{"formula": "Sr2N2F", "sg": "C2/c", "xc": "r²SCAN+D3(BJ)+SOC", "density of states within about 0.2 eV of the Fermi level [states/eV per atom]": 0.300}
{"formula": "MnNb", "sg": "Pm-3m, No. 221", "xc": "r²SCAN+SOC", "density of states within about 0.2 eV of the Fermi level [states/eV per atom]": 0.295}
{"formula": "PbCl2 (lead(II) chloride)", "sg": "P2_1/m, No. 11", "case": "+1% equibiaxial strain in (100)", "xc": "SevenNet-l3i5 (machine-learned potential)", "remark": "without LO-TO splitting", "highest zone-center phonon [cm⁻¹]": 179}
{"formula": "Rh2Zn", "sg": "Fd-3m, No. 227", "xc": "PET-OMat-S (machine-learned potential)", "longitudinal speed of sound in a polycrystal [km/s]": 4.818, "transverse speed of sound in a polycrystal [km/s]": 2.109, "elastic Debye temperature [K]": 284.2}
{"formula": "InAlGa2P4", "sg": "Cm, No. 8", "xc": "AK13", "mean electronic relative permittivity": 9.230, "long-wavelength refractive index (mean over directions)": 3.038}
{"formula": "BAl2P3", "sg": "Immm, No. 71", "xc": "HSE03", "remark": "without LO-TO splitting", "highest zone-center phonon [cm⁻¹]": 377}
{"formula": "Li5LaF8", "sg": "I-4m2, No. 119", "xc": "HSE06", "density [g/cm³]": 3.470, "mean distance to the nearest neighbour [Å]": 1.947, "lattice constant a [Å]": 6.910, "lattice constant c [Å]": 6.526, "mean distance from the Li site to its 4 nearest neighbours [Å]": 1.974}
{"formula": "SnGe", "sg": "P-3m1", "case": "at 4 GPa", "xc": "r²SCAN", "lattice constant a [Å]": 4.200, "lattice constant c [Å]": 7.094, "density [g/cm³]": 5.865, "mean distance to the nearest neighbour [Å]": 2.563, "shortest distance from Sn to its first shell of neighbours [Å]": 2.602, "longest distance from Sn to its first shell of neighbours [Å]": 2.701}
{"formula": "GdInO3 (gadolinium indate)", "sg": "R-3c, No. 167", "xc": "HSE06", "theoretical band gap [eV]": 4.2}
{"formula": "RhSbSe", "sg": "P2_13, No. 198", "case": "10 GPa", "xc": "r²SCAN+rVV10", "volume [Å³ per atom]": 19}
{"formula": "PtMgCuSb", "sg": "F-43m, No. 216", "xc": "LDA", "volume [Å³ per atom]": 16}
{"formula": "Zn3Au2CuPd6", "sg": "Cmmm, No. 65", "case": "5 GPa", "xc": "BLYP", "density of states within about 0.4 eV of the Fermi level [states/eV per atom]": 0.263}
{"formula": "InAgTi3Zr3", "sg": "R3, No. 146", "xc": "TM", "density of states within about 0.4 eV of the Fermi level [states/eV per atom]": 1.116}
{"formula": "CdZn3Ir2Sr2", "sg": "Pm, No. 6", "xc": "MACE-MPA-0 (machine-learned potential)", "transverse speed of sound in a polycrystal [km/s]": 1.576, "elastic Debye temperature [K]": 183.0}
{"formula": "fct iron platinum", "case": "3 GPa", "xc": "MEAM (force field)", "remark": "without LO-TO splitting", "highest zone-center phonon [cm⁻¹]": 231}
{"formula": "InCuPd2", "sg": "P4/mmm, No. 123", "xc": "LDA", "formation energy [eV per atom]": -0.4}
{"formula": "Au2Ge2BiSb", "sg": "Pm, No. 6", "case": "uniaxially strained by -1% along [001]", "xc": "r²SCAN", "lattice constant a [Å]": 5.034, "density [g/cm³]": 10.62, "mean distance to the nearest neighbour [Å]": 2.693, "shortest distance from Ge to its first shell of neighbours [Å]": 2.600, "longest distance from Ge to its first shell of neighbours [Å]": 2.659}
{"formula": "N2Se3O2", "sg": "C2/c, No. 15", "xc": "rVV10", "remark": "doubtful", "volume [Å³ per atom]": 18}
{"formula": "BaCaAgAuBi2", "sg": "C2/m", "xc": "r²SCAN", "remark": "doubtful: it includes the strain energy of another functional's geometry", "energy of mixing from BaCaAu2Bi2 and BaCaAg2Bi2 in the P-3m1 structure [meV/atom]": 4.069}
{"formula": "ilmenite-type MnMgO3", "xc": "optPBE-vdW", "remark": "not the ground state", "magnetic moment [μB per atom]": 0.6}
{"formula": "NiAgTe", "sg": "F-43m", "xc": "HSE06", "density of states within about 0.2 eV of the Fermi level [states/eV per atom]": 0.458, "mean Fermi velocity [10⁵ m/s]": 7.063}
{"formula": "GaIn2PAs2", "sg": "P3m1, No. 156", "case": "at the lattice parameters of In2GaPSb2", "xc": "HSE06", "theoretical band gap [eV]": 0.0}
{"formula": "Ga4Ni3CoGe4", "sg": "I-42m, No. 121", "xc": "HSE06", "formation energy [eV per atom]": -0.2}
{"formula": "BaPd2Pt2Ag", "sg": "Imm2", "xc": "r²SCAN", "formation energy [eV per atom]": -0.4}